Mo4Se10Ta (P1, #1) by MS1 (remark: doubtful: it includes the strain energy of another functional's geometry) → enthalpy of formation -0.65 eV per atom
NiRuSi (Pnma, #62) by optB86b-vdW (remark: doubtful: it includes the strain energy of another functional's geometry) → enthalpy of formation -0.50 eV per atom
I6Mg2Mn (P-31m, #162), isolated sheet, layer count 1 by r²SCAN (remark: doubtful: it includes the strain energy of another functional's geometry) → enthalpy of formation -1.24 eV per atom
ordered In0.5Ga0.5Se0.875Te0.125 (Pm, #6) by MS-PBEl (remark: doubtful: it includes the strain energy of another functional's geometry) → enthalpy of formation -0.47 eV per atom